Relaxed structures from a DFT study of interstitial H in amorphous In-Sn-Zn oxide (In:Sn:Zn = 4:1:1)

They can include metastable forms and reference structures, such as a clean host or a free molecule. Learned potentials proposed many of the starting structures, and made any amorphous part.

A periodic cell (HIn40O90Sn10Zn10, charge +1), relaxed in r2SCAN:
151
Lattice="12.619 0 0 0 12.619 0 0 0 12.619" pbc="T T T"
In 11.558 4.787 0.088
O 9.723 7.832 0.132
O 0.428 9.382 0.096
Zn 2.453 1.023 0.29
O 3.55 5.912 0.252
O 11.777 2.714 0.429
O 7.839 10.023 0.531
O 9.506 0.512 0.583
O 3.486 9.926 0.876
In 0.01 11.26 0.885
In 2.579 4.235 1.003
O 6.757 5.1 1.017
O 11.962 6.691 0.979
In 3.913 7.928 1.05
O 9.786 4.777 1.242
O 3.955 0.603 1.42
O 7.137 2.259 1.682
O 4.358 3.377 1.739
O 10.654 10.862 1.702
O 1.818 2.312 1.795
Zn 9.895 7.211 1.922
O 12.066 0.45 2.008
Sn 12.491 2.378 2.294
In 3.691 11.353 2.304
Sn 10.073 0.042 2.492
Sn 6.127 3.991 2.545
In 7.618 10.224 2.615
O 1.336 11.045 2.565
O 2.211 7.811 2.741
O 2.01 5.223 2.79
In 0.348 6.664 2.805
O 8.077 12.325 2.837
O 12 4.172 2.944
O 4.885 7.822 2.9
O 5.595 10.709 2.88
Sn 3.688 1.874 2.987
O 9.354 8.978 3.035
O 9.726 1.903 3.333
In 9.813 4.24 3.33
O 12.286 8.629 3.296
O 9.727 6.294 3.544
Sn 7.486 1.56 3.583
O 7.735 3.718 3.845
Sn 1.47 9.361 3.834
O 3.067 0.154 3.887
O 5.53 2.12 3.88
O 5.123 4.993 3.986
In 3.626 6.51 3.96
In 10.891 9.978 4.053
In 0.858 12.483 4.087
O 0.146 1.809 4.238
O 7.15 9.042 4.339
Sn 5.201 9.324 4.319
O 3.282 10.158 4.251
O 10.537 12.072 4.378
O 2.849 2.878 4.546
In 1.211 4.349 4.522
In 8.708 7.711 4.677
O 12.569 6.092 4.779
O 0.193 10.66 5.01
In 10.024 1.363 5.442
O 7.902 1.171 5.532
O 9.905 3.644 5.547
In 4.413 3.807 5.601
O 2.841 5.463 5.647
O 4.661 7.762 5.612
O 1.597 8.352 5.608
O 7.661 6.351 5.789
O 10.405 8.588 5.756
In 3.608 11.875 5.77
O 5.322 10.696 5.888
O 1.573 0.104 6.17
Zn 0.791 1.904 6.203
In 12.328 7.618 6.204
In 7.97 4.386 6.263
O 0.566 3.835 6.427
O 4.43 0.975 6.72
O 6.182 3.453 6.735
O 11.52 1.309 6.805
In 11.199 4.366 7.032
In 6.334 7.432 7.008
In 3.209 8.465 7
In 0.621 10.969 7.094
O 7.734 8.991 7.197
In 6.471 1.38 7.329
O 2.721 10.53 7.288
Zn 6.387 10.35 7.454
In 1.806 5.27 7.56
O 3.559 3.799 7.655
O 12.094 6.117 7.729
In 9.742 9.09 7.74
O 12.216 9.206 7.785
O 9.181 4.713 8.089
Sn 3.32 1.755 8.194
O 4.997 8.691 8.186
O 8.252 1.81 8.327
O 1.366 2.133 8.342
O 6.626 5.847 8.319
O 2.098 7.291 8.31
O 9.971 11 8.488
O 6.675 11.983 8.512
Sn 12.042 1.42 8.732
O 0.015 12.109 8.788
O 11.494 3.348 8.873
In 5.246 4.454 8.97
O 5.098 2.202 9.077
Zn 3.282 10.984 9.062
In 8.717 12.515 9.053
Zn 8.301 6.254 9.241
O 9.749 7.575 9.204
Zn 0.812 8.506 9.215
In 9.436 3.183 9.543
Zn 11.221 6.239 9.546
O 3.093 0.283 9.553
O 1.775 4.834 9.575
O 10.331 1.117 9.838
Zn 11.433 10.94 9.832
O 1.497 10.245 9.906
O 4.418 6.131 10.124
In 4.93 8.316 10.287
H 10.129 8.704 10.258
Zn 1.333 12.405 10.338
O 6.91 9.266 10.385
In 1.212 3.24 10.633
O 0.025 7.248 10.616
O 4.346 10.439 10.55
O 0.207 1.479 10.7
In 6.278 11.274 10.655
O 10.605 9.397 10.848
O 10.415 4.987 10.922
In 2.318 6.273 10.925
O 5.833 3.853 11.008
O 8.256 12.035 11.062
In 4.805 2.058 11.156
O 7.641 6.22 11.151
O 3.019 8.114 11.418
O 8.713 2.763 11.501
O 5.906 0.477 11.744
O 11.39 11.753 11.702
In 10.988 1.223 11.849
O 2.902 2.583 11.769
In 2.385 10.051 11.787
In 5.508 5.667 11.982
In 7.698 8.22 12.01
O 1.035 4.716 12.191
Sn 11.671 8.114 12.153
In 8.449 4.69 12.326
O 1.61 12.057 12.274
O 5.649 7.757 12.378
In 9.533 10.938 12.388
In 7.661 1.23 12.529

A periodic cell (HIn40O90Sn10Zn10, charge +1), relaxed in HSE06:
151
Lattice="12.619 0 0 0 12.619 0 0 0 12.619" pbc="T T T"
In 11.581 4.788 0.113
O 9.731 7.815 0.135
O 0.401 9.383 0.094
Zn 2.459 1.008 0.31
O 3.57 5.919 0.269
O 11.872 2.714 0.391
O 9.511 0.555 0.559
O 7.881 9.996 0.556
O 3.454 9.916 0.89
In 0 11.251 0.897
In 2.601 4.25 1.04
O 6.766 5.07 1.002
O 11.97 6.697 0.991
In 3.933 7.936 1.049
O 9.821 4.641 1.237
O 3.95 0.586 1.444
O 7.128 2.244 1.679
O 10.634 10.886 1.657
O 1.833 2.32 1.808
O 4.359 3.369 1.751
O 12.03 0.468 1.95
Zn 9.92 7.375 1.977
Sn 12.51 2.361 2.29
In 3.704 11.341 2.312
Sn 10.067 0.045 2.474
Sn 6.135 3.977 2.534
In 7.624 10.24 2.622
O 1.326 11.056 2.581
O 2.004 5.245 2.794
In 0.366 6.71 2.803
O 2.207 7.826 2.77
O 8.079 12.331 2.822
O 4.862 7.816 2.905
O 5.595 10.681 2.87
Sn 3.702 1.868 2.996
O 12.003 4.12 2.984
O 9.378 9.034 3.095
O 9.716 1.886 3.341
In 9.81 4.257 3.325
O 12.283 8.672 3.292
O 9.669 6.312 3.502
Sn 7.498 1.567 3.573
O 7.739 3.713 3.815
Sn 1.469 9.372 3.849
O 3.103 0.147 3.901
O 5.543 2.113 3.86
O 5.12 4.986 3.965
In 3.628 6.504 3.962
In 10.908 9.995 4.129
In 0.916 12.469 4.111
O 0.165 1.752 4.217
O 3.284 10.155 4.244
O 7.14 9.006 4.292
Sn 5.2 9.311 4.311
O 10.516 12.065 4.357
O 2.857 2.892 4.533
In 1.206 4.38 4.519
In 8.704 7.712 4.694
O 12.575 6.131 4.756
O 0.2 10.67 5.032
In 10.013 1.352 5.429
O 7.905 1.161 5.513
O 9.884 3.664 5.549
In 4.413 3.821 5.585
O 2.841 5.464 5.643
O 4.661 7.767 5.615
O 1.589 8.373 5.618
O 7.672 6.358 5.815
O 10.408 8.577 5.783
In 3.627 11.86 5.776
O 5.329 10.68 5.866
O 1.598 0.083 6.172
Zn 0.774 1.902 6.185
In 12.342 7.612 6.228
In 7.96 4.395 6.271
O 0.55 3.861 6.408
O 4.439 0.95 6.736
O 6.186 3.433 6.682
O 11.497 1.326 6.798
In 11.181 4.357 7.032
In 6.321 7.427 7.015
In 3.207 8.452 7
In 0.652 10.962 7.108
O 7.723 8.979 7.177
In 6.471 1.389 7.319
O 2.743 10.516 7.295
Zn 6.39 10.352 7.441
O 3.562 3.802 7.647
In 1.804 5.239 7.571
O 12.058 6.106 7.721
In 9.715 9.073 7.75
O 12.244 9.211 7.788
O 9.146 4.684 8.108
Sn 3.315 1.752 8.174
O 4.985 8.67 8.193
O 8.25 1.766 8.32
O 1.362 2.108 8.255
O 6.59 5.832 8.307
O 2.081 7.263 8.272
O 9.949 10.976 8.49
O 6.682 11.968 8.519
Sn 12.045 1.429 8.718
O 0.003 12.117 8.775
O 11.455 3.335 8.852
In 5.198 4.478 8.985
O 5.083 2.211 9.053
Zn 3.283 10.991 9.078
In 8.72 12.499 9.063
Zn 8.277 6.231 9.241
O 9.723 7.568 9.196
Zn 0.824 8.494 9.22
O 3.083 0.298 9.537
In 9.412 3.144 9.528
O 1.793 4.811 9.597
Zn 11.204 6.245 9.554
Zn 11.421 10.94 9.819
O 10.342 1.118 9.856
O 1.506 10.249 9.914
O 4.418 6.164 10.139
In 4.925 8.333 10.3
H 10.12 8.72 10.276
Zn 1.33 12.405 10.335
O 6.894 9.273 10.412
O 0.011 7.256 10.62
O 4.353 10.445 10.563
In 6.276 11.285 10.644
O 0.229 1.503 10.657
In 1.232 3.251 10.705
In 2.352 6.257 10.946
O 10.599 9.393 10.86
O 5.731 3.875 10.987
O 10.445 5.007 10.966
In 4.799 2.048 11.121
O 8.251 12.021 11.057
O 7.644 6.227 11.165
O 8.617 2.824 11.447
O 3.007 8.115 11.415
O 5.932 0.505 11.716
O 11.396 11.752 11.69
O 2.911 2.545 11.77
In 2.364 10.042 11.799
In 11.05 1.205 11.859
In 5.525 5.672 11.991
In 7.698 8.227 12.015
O 1.075 4.737 12.22
Sn 11.664 8.104 12.152
In 8.496 4.727 12.332
O 1.594 12.05 12.28
O 5.654 7.757 12.385
In 9.529 10.967 12.382
In 7.67 1.272 12.516

A periodic cell (HIn40O90Sn10Zn10, charge +1), relaxed in r2SCAN:
151
Lattice="12.619 0 0 0 12.619 0 0 0 12.619" pbc="T T T"
In 11.62 4.817 0.052
O 9.668 7.667 0.083
O 0.429 9.365 0.139
Zn 2.506 1.01 0.3
O 3.631 5.916 0.287
O 11.831 2.748 0.428
O 7.849 10.031 0.504
O 9.516 0.544 0.612
O 11.953 6.728 0.946
O 3.551 9.922 0.883
In 0.017 11.267 0.893
In 2.634 4.24 1.002
O 6.819 5.086 0.997
In 4.004 7.931 1.06
O 9.831 4.781 1.232
O 3.992 0.583 1.45
O 7.155 2.263 1.707
O 4.394 3.363 1.746
O 10.662 10.861 1.742
O 1.863 2.31 1.791
Zn 9.902 6.926 1.801
O 12.081 0.45 2.04
Sn 12.541 2.371 2.287
In 3.711 11.336 2.328
Sn 10.079 0.047 2.502
Sn 6.157 3.999 2.533
In 7.644 10.212 2.597
O 1.357 11.038 2.576
O 2.026 5.234 2.773
In 0.38 6.696 2.753
O 2.252 7.829 2.758
O 8.078 12.316 2.845
O 12.028 4.152 2.947
O 4.954 7.829 2.937
O 5.639 10.681 2.915
Sn 3.708 1.866 3
O 9.314 8.958 3.015
In 9.853 4.16 3.331
O 12.3 8.628 3.328
O 9.712 1.892 3.356
O 9.765 6.217 3.523
Sn 7.477 1.539 3.598
O 3.073 0.147 3.902
O 5.536 2.106 3.904
O 7.743 3.725 3.868
In 3.634 6.509 3.949
Sn 1.48 9.368 3.853
O 5.146 5.002 3.981
In 10.874 9.972 4.018
In 0.857 12.479 4.094
O 0.175 1.811 4.239
O 3.306 10.15 4.266
Sn 5.231 9.329 4.361
O 10.523 12.063 4.389
O 2.854 2.891 4.533
In 1.205 4.36 4.506
In 8.762 7.643 4.59
O 7.213 9.103 4.554
O 12.586 6.111 4.726
O 0.191 10.662 5.02
O 7.893 1.161 5.544
In 10.011 1.329 5.471
O 9.922 3.616 5.536
In 4.405 3.814 5.596
O 2.843 5.473 5.644
O 4.65 7.762 5.631
O 1.596 8.353 5.623
O 7.713 6.383 5.82
O 10.37 8.595 5.754
In 3.584 11.863 5.787
O 5.301 10.686 5.945
O 1.571 0.099 6.187
Zn 0.775 1.907 6.203
In 7.95 4.356 6.179
In 12.307 7.612 6.156
H 7.665 9.392 6.161
O 0.548 3.84 6.405
O 4.416 0.951 6.732
O 6.17 3.438 6.712
O 11.529 1.24 6.806
In 11.178 4.37 7.035
In 6.301 7.402 6.975
In 3.185 8.469 7.018
O 7.698 9.157 7.132
In 0.592 10.982 7.112
In 6.444 1.373 7.335
O 2.702 10.526 7.328
O 3.535 3.788 7.644
In 1.772 5.277 7.553
O 12.135 6.105 7.699
Zn 6.112 10.364 7.676
In 9.868 9.069 7.832
O 12.21 9.183 7.77
O 9.112 4.61 8.04
Sn 3.294 1.741 8.189
O 5.023 8.69 8.189
O 8.229 1.739 8.324
O 1.343 2.126 8.315
O 6.547 5.833 8.266
O 2.117 7.292 8.347
O 9.989 10.998 8.497
O 6.616 11.98 8.598
Sn 12.033 1.397 8.738
O 11.457 3.321 8.844
O 12.616 12.08 8.838
O 9.689 7.383 8.948
In 5.19 4.45 8.967
O 5.078 2.194 9.061
Zn 3.232 11.002 9.119
In 8.691 12.463 9.073
Zn 8.254 6.144 9.156
Zn 0.798 8.505 9.224
In 9.405 3.119 9.506
Zn 11.191 6.274 9.534
O 3.06 0.302 9.586
O 1.797 4.829 9.571
O 10.319 1.092 9.835
O 1.494 10.223 9.945
Zn 11.408 10.931 9.939
O 4.422 6.144 10.133
In 4.934 8.319 10.317
O 6.912 9.283 10.325
Zn 1.293 12.405 10.395
In 1.244 3.24 10.641
O 12.593 7.275 10.601
O 4.349 10.431 10.563
O 0.202 1.514 10.693
In 6.277 11.273 10.749
O 10.438 4.976 10.918
In 2.336 6.277 10.924
O 5.819 3.847 10.979
O 10.544 9.54 11.023
In 4.811 2.046 11.137
O 7.632 6.187 11.072
O 8.252 12.067 11.098
O 8.747 2.756 11.503
O 3.039 8.101 11.455
O 5.897 0.486 11.797
O 2.922 2.583 11.785
In 2.361 10.017 11.839
O 11.461 11.883 11.769
In 10.963 1.297 11.854
In 7.78 8.237 11.91
In 5.563 5.667 11.968
Sn 11.585 8.194 12.1
O 1.099 4.748 12.186
In 8.525 4.726 12.268
O 1.657 12.046 12.303
O 5.718 7.767 12.358
In 9.578 10.947 12.378
In 7.672 1.237 12.547

A periodic cell (HIn40O90Sn10Zn10, charge +1), relaxed in HSE06:
151
Lattice="12.619 0 0 0 12.619 0 0 0 12.619" pbc="T T T"
In 11.646 4.816 0.049
O 9.669 7.662 0.09
O 0.408 9.367 0.147
Zn 2.517 0.996 0.309
O 3.645 5.92 0.293
O 11.863 2.755 0.418
O 7.878 10.016 0.538
O 9.525 0.582 0.596
O 3.519 9.909 0.9
In 0.012 11.265 0.906
In 2.648 4.252 1.031
O 6.824 5.055 0.984
O 11.96 6.721 0.951
In 4.027 7.938 1.062
O 9.852 4.762 1.227
O 3.984 0.566 1.472
O 7.154 2.253 1.701
O 10.652 10.887 1.716
O 1.87 2.318 1.791
O 4.392 3.354 1.75
Zn 9.914 6.852 1.774
O 12.055 0.47 1.996
Sn 12.557 2.358 2.286
In 3.724 11.325 2.338
Sn 10.078 0.056 2.488
Sn 6.159 3.982 2.522
In 7.654 10.231 2.618
O 1.354 11.052 2.593
In 0.394 6.745 2.748
O 2.008 5.251 2.767
O 2.251 7.839 2.792
O 8.083 12.331 2.834
O 4.933 7.825 2.944
O 5.642 10.656 2.913
Sn 3.717 1.86 3.004
O 12.016 4.101 2.987
O 9.319 9.029 3.089
In 9.851 4.153 3.34
O 12.309 8.671 3.32
O 9.707 1.888 3.363
O 9.71 6.208 3.508
Sn 7.486 1.546 3.588
O 7.742 3.718 3.844
O 3.106 0.143 3.918
O 5.547 2.101 3.876
Sn 1.481 9.381 3.871
O 5.137 4.994 3.956
In 3.632 6.508 3.951
In 10.889 9.991 4.058
In 0.909 12.469 4.117
O 0.202 1.765 4.221
O 3.308 10.151 4.261
Sn 5.226 9.319 4.361
O 10.51 12.068 4.372
O 2.863 2.908 4.512
In 1.199 4.39 4.501
In 8.773 7.652 4.593
O 7.192 9.072 4.556
O 12.592 6.146 4.7
O 0.195 10.676 5.039
O 7.894 1.151 5.526
In 10 1.315 5.463
O 9.902 3.628 5.545
In 4.401 3.829 5.58
O 2.838 5.472 5.635
O 4.643 7.765 5.636
O 1.587 8.379 5.637
O 7.722 6.393 5.825
O 10.387 8.58 5.768
In 3.597 11.855 5.798
O 5.296 10.672 5.937
H 7.652 9.371 6.149
O 1.591 0.084 6.196
Zn 0.757 1.907 6.19
In 7.944 4.374 6.181
In 12.32 7.606 6.172
O 0.538 3.86 6.387
O 4.425 0.936 6.747
O 6.175 3.424 6.657
O 11.507 1.266 6.805
In 11.166 4.356 7.038
In 6.296 7.4 6.965
In 3.186 8.464 7.022
O 7.697 9.143 7.116
In 0.615 10.974 7.125
In 6.445 1.388 7.322
O 2.715 10.514 7.337
O 3.539 3.793 7.633
In 1.765 5.26 7.558
O 12.117 6.09 7.687
Zn 6.122 10.354 7.663
In 9.869 9.059 7.824
O 12.218 9.188 7.776
O 9.084 4.585 8.055
Sn 3.291 1.741 8.174
O 6.52 5.822 8.242
O 5.026 8.678 8.193
O 8.223 1.694 8.32
O 1.343 2.118 8.266
O 2.104 7.274 8.314
O 9.968 10.976 8.505
O 6.623 11.959 8.612
Sn 12.035 1.405 8.73
O 11.423 3.308 8.829
O 12.605 12.088 8.826
O 9.668 7.379 8.927
O 5.065 2.209 9.041
In 5.151 4.478 8.972
Zn 3.227 11.007 9.137
In 8.689 12.442 9.089
Zn 8.231 6.134 9.152
Zn 0.803 8.493 9.231
In 9.381 3.079 9.486
Zn 11.172 6.286 9.539
O 3.044 0.313 9.562
O 1.827 4.821 9.585
O 10.328 1.092 9.851
Zn 11.391 10.932 9.938
O 1.496 10.226 9.958
O 4.434 6.178 10.143
In 4.938 8.34 10.328
O 6.9 9.289 10.367
Zn 1.287 12.402 10.395
O 12.56 7.294 10.608
O 4.357 10.436 10.574
O 0.218 1.539 10.665
In 1.281 3.243 10.672
In 6.274 11.286 10.74
O 10.458 4.992 10.949
In 2.386 6.258 10.946
O 5.745 3.876 10.954
In 4.821 2.05 11.107
O 7.636 6.196 11.085
O 10.534 9.55 11.056
O 8.25 12.057 11.107
O 3.033 8.103 11.449
O 8.672 2.798 11.458
O 5.918 0.514 11.772
O 2.94 2.548 11.774
O 11.472 11.882 11.766
In 11.015 1.28 11.862
In 7.778 8.248 11.934
In 2.337 10.004 11.854
In 5.582 5.675 11.974
Sn 11.572 8.197 12.107
O 1.133 4.747 12.196
In 8.555 4.742 12.257
O 1.648 12.037 12.308
O 5.722 7.764 12.371
In 9.578 10.957 12.386
In 7.684 1.258 12.537

A periodic cell (HIn40O90Sn10Zn10, charge -1), relaxed in r2SCAN:
151
Lattice="12.619 0 0 0 12.619 0 0 0 12.619" pbc="T T T"
In 11.581 4.828 0.107
O 9.648 7.686 0.059
O 0.414 9.405 0.106
Zn 2.467 1.071 0.248
O 3.572 5.969 0.213
O 11.808 2.74 0.4
O 7.862 10.078 0.48
O 9.498 0.51 0.59
O 3.514 9.966 0.809
In 2.605 4.272 0.946
O 11.963 6.761 0.917
In 0.007 11.31 0.882
O 6.774 5.137 0.97
In 3.96 7.98 1.011
O 9.805 4.814 1.255
O 3.966 0.63 1.382
O 4.389 3.4 1.643
O 7.146 2.295 1.666
O 1.845 2.353 1.729
O 10.67 10.926 1.749
Zn 9.842 7.115 1.84
O 12.104 0.47 2.115
Sn 12.519 2.418 2.258
In 3.694 11.381 2.26
Sn 10.07 0.123 2.538
Sn 6.146 4.014 2.494
O 1.391 11.082 2.516
In 7.635 10.282 2.563
O 2.053 5.276 2.725
In 0.385 6.708 2.716
O 2.242 7.875 2.709
O 12.056 4.237 2.846
O 5.598 10.745 2.835
Sn 3.739 1.917 2.94
O 4.919 7.885 2.869
O 9.315 8.965 2.939
O 8.078 12.374 2.878
O 9.697 1.977 3.251
O 12.314 8.656 3.261
In 9.865 4.247 3.36
O 9.737 6.324 3.507
Sn 7.59 1.669 3.607
O 5.565 2.198 3.826
O 7.726 3.797 3.824
Sn 1.478 9.411 3.81
O 3.102 0.2 3.86
O 5.131 5.058 3.904
In 3.639 6.562 3.904
In 10.866 9.959 3.935
In 0.898 12.552 4.025
O 0.34 1.933 4.171
O 3.291 10.202 4.24
Sn 5.223 9.384 4.297
O 7.179 9.148 4.352
O 10.457 11.987 4.398
O 2.92 2.963 4.46
In 1.239 4.362 4.452
In 8.692 7.726 4.604
O 0.027 6.133 4.68
O 0.203 10.733 4.935
In 4.428 3.899 5.547
O 9.882 4.054 5.474
O 7.775 1.225 5.577
O 2.855 5.536 5.599
O 4.661 7.826 5.574
O 1.566 8.425 5.596
O 10.383 8.588 5.708
In 3.597 11.92 5.749
O 7.601 6.435 5.752
O 5.314 10.747 5.879
In 9.676 0.365 6.137
Zn 0.649 1.931 6.149
In 12.296 7.593 6.12
O 1.535 0.158 6.152
In 7.966 4.457 6.199
O 0.594 3.872 6.365
O 4.385 1.023 6.694
O 6.152 3.553 6.723
O 11.367 1.641 6.788
In 11.192 4.274 7.008
In 6.334 7.517 6.993
In 3.196 8.493 6.957
In 0.611 10.976 7.033
In 6.403 1.468 7.321
O 7.748 9.062 7.251
O 2.693 10.56 7.281
Zn 6.384 10.409 7.45
In 1.763 5.315 7.508
O 3.52 3.85 7.587
O 12.135 6.087 7.661
O 12.185 9.201 7.701
In 9.765 8.928 7.774
H 10.531 11.319 8.015
Sn 3.245 1.818 8.134
O 9.118 4.653 8.081
O 4.968 8.75 8.156
O 1.314 2.211 8.343
O 6.557 5.917 8.282
O 2.098 7.335 8.282
O 6.594 12.008 8.54
O 8.008 1.908 8.55
Sn 11.992 1.482 8.696
O 10.032 10.847 8.703
O 12.497 12.136 8.681
In 5.207 4.494 8.908
O 11.512 3.439 8.959
Zn 3.256 11.038 9.031
In 8.659 12.57 9.005
O 4.991 2.253 9.055
O 9.743 7.366 9.057
Zn 0.738 8.47 9.144
Zn 8.254 6.182 9.184
O 3 0.303 9.455
O 1.793 4.881 9.534
Zn 11.226 6.186 9.514
In 9.386 3.212 9.558
O 10.281 1.169 9.783
O 1.251 10.284 9.933
O 4.404 6.17 10.097
Zn 11.783 10.812 10.096
In 4.906 8.36 10.254
O 6.863 9.33 10.343
Zn 1.296 12.52 10.33
O 4.276 10.485 10.52
In 1.157 3.295 10.565
O 12.604 7.275 10.579
In 6.246 11.327 10.646
O 0.163 1.523 10.66
O 5.849 3.898 10.943
In 2.312 6.31 10.897
O 10.409 4.997 10.96
O 8.249 12.089 11.021
In 4.812 2.13 11.138
O 7.613 6.23 11.094
O 10.593 9.575 11.051
O 2.993 8.165 11.349
O 8.792 2.774 11.566
O 5.888 0.529 11.731
O 2.879 2.617 11.694
In 10.893 1.339 11.812
In 2.315 10.069 11.767
O 11.475 11.937 11.765
In 5.541 5.713 11.928
In 7.746 8.278 11.912
Sn 11.582 8.184 12.084
O 1.047 4.762 12.152
O 1.64 12.093 12.243
In 8.503 4.766 12.306
O 5.67 7.81 12.323
In 9.583 10.995 12.339
In 7.659 1.251 12.539

A periodic cell (HIn40O90Sn10Zn10, charge -1), relaxed in HSE06:
151
Lattice="12.619 0 0 0 12.619 0 0 0 12.619" pbc="T T T"
In 11.609 4.831 0.101
O 9.655 7.678 0.064
O 0.402 9.414 0.119
O 3.589 5.973 0.23
Zn 2.484 1.063 0.259
O 11.809 2.75 0.411
O 7.894 10.059 0.498
O 9.498 0.532 0.571
O 3.49 9.954 0.826
O 11.983 6.76 0.925
In 0.002 11.316 0.89
In 2.616 4.289 0.986
O 6.781 5.094 0.958
In 3.986 7.987 1.015
O 9.839 4.812 1.255
O 3.96 0.619 1.41
O 7.136 2.276 1.666
O 1.846 2.363 1.725
O 4.38 3.395 1.658
O 10.659 10.942 1.73
Zn 9.842 7.107 1.848
O 12.078 0.48 2.087
Sn 12.53 2.402 2.26
In 3.708 11.373 2.268
Sn 10.064 0.125 2.526
Sn 6.145 3.994 2.491
O 1.391 11.097 2.528
In 7.647 10.284 2.567
O 2.033 5.298 2.729
In 0.402 6.758 2.72
O 2.244 7.89 2.737
O 5.603 10.717 2.821
O 12.052 4.182 2.91
O 4.904 7.88 2.877
O 8.078 12.373 2.859
Sn 3.743 1.913 2.95
O 9.329 8.976 2.968
O 9.679 1.968 3.239
O 12.326 8.699 3.259
In 9.858 4.239 3.362
O 9.676 6.307 3.504
Sn 7.593 1.663 3.599
O 5.569 2.194 3.805
O 7.723 3.784 3.805
Sn 1.485 9.43 3.823
O 3.13 0.198 3.877
O 5.12 5.052 3.885
In 3.638 6.566 3.91
In 10.87 9.966 3.948
In 0.946 12.539 4.048
O 0.357 1.879 4.156
O 3.3 10.208 4.231
O 7.172 9.129 4.325
Sn 5.225 9.378 4.291
O 2.915 2.981 4.442
O 10.425 11.969 4.38
In 1.224 4.392 4.452
In 8.693 7.73 4.612
O 0.023 6.173 4.667
O 0.219 10.751 4.956
In 4.414 3.916 5.533
O 9.861 4.071 5.483
O 7.767 1.196 5.555
O 2.846 5.536 5.59
O 4.658 7.837 5.577
O 1.575 8.437 5.59
O 10.389 8.583 5.72
O 7.601 6.454 5.768
In 3.612 11.913 5.759
O 5.315 10.736 5.864
In 9.654 0.302 6.145
Zn 0.615 1.93 6.13
In 12.316 7.614 6.133
O 1.571 0.164 6.173
In 7.951 4.481 6.198
O 0.57 3.885 6.351
O 4.395 1.013 6.701
O 6.149 3.55 6.669
O 11.386 1.544 6.784
In 11.173 4.314 6.997
In 6.319 7.52 7
In 3.196 8.497 6.956
In 0.631 10.998 7.052
O 7.737 9.052 7.242
In 6.41 1.49 7.288
O 2.704 10.557 7.286
Zn 6.393 10.417 7.432
In 1.753 5.303 7.512
O 3.514 3.859 7.58
O 12.125 6.097 7.651
O 12.22 9.216 7.692
In 9.745 8.921 7.764
H 10.517 11.292 8.007
Sn 3.238 1.812 8.111
O 9.067 4.644 8.091
O 2.087 7.321 8.24
O 4.954 8.729 8.166
O 1.32 2.23 8.347
O 6.518 5.913 8.274
O 7.989 1.877 8.545
O 6.604 11.988 8.549
Sn 11.987 1.489 8.69
O 10.052 10.813 8.707
O 12.524 12.151 8.709
O 11.442 3.422 8.89
In 5.165 4.516 8.916
O 4.974 2.271 9.023
O 9.72 7.36 9.029
In 8.667 12.554 8.994
Zn 0.753 8.462 9.147
Zn 3.239 11.037 9.056
Zn 8.226 6.171 9.184
O 2.992 0.312 9.434
In 9.355 3.179 9.529
O 1.78 4.9 9.548
Zn 11.211 6.21 9.527
O 10.283 1.17 9.796
O 1.268 10.276 9.944
O 4.403 6.189 10.118
Zn 11.779 10.812 10.1
In 4.904 8.372 10.267
Zn 1.292 12.542 10.336
O 6.852 9.321 10.375
O 4.289 10.488 10.531
O 0.159 1.569 10.645
In 1.228 3.285 10.577
O 12.58 7.298 10.591
In 6.258 11.327 10.63
O 5.785 3.915 10.918
In 2.347 6.295 10.927
O 10.443 5.005 10.979
O 8.255 12.069 11.006
In 4.829 2.115 11.09
O 7.623 6.229 11.112
O 10.598 9.585 11.089
O 2.988 8.165 11.348
O 8.746 2.812 11.536
O 5.918 0.546 11.708
O 2.91 2.571 11.671
In 10.922 1.34 11.815
In 2.301 10.061 11.783
O 11.486 11.949 11.77
In 5.558 5.71 11.937
In 7.749 8.28 11.927
Sn 11.58 8.19 12.101
O 1.087 4.746 12.165
O 1.638 12.091 12.244
In 8.542 4.784 12.309
O 5.678 7.798 12.336
In 9.584 11.012 12.338
In 7.669 1.276 12.532
